Within HSE06 ΔSCF on r2SCAN geometries, an In atom (neighbours O at 2.10, 2.12, 2.15, 2.16, 2.23 and 2.56 Å; nearest metal Ga at 3.09 Å; 2.56 Å from the defect) at interstitial H (charge +1; as a hydroxyl; nearest metals Zn at 2.5 Å, In at 2.6 Å, Zn at 2.6 Å, In at 2.8 Å and In at 3.0 Å) in low-density a-InGaZnO4 model with ρ = 4.75 g·cm⁻³ (remark: not checked against measurements; a learned potential made the glass; without the cell's charged background, about 0.2 eV higher per unit of positive charge) is found to have an In 3d XPS binding energy shift vs. the mean over In atoms in the defect-free film of 0.24 eV.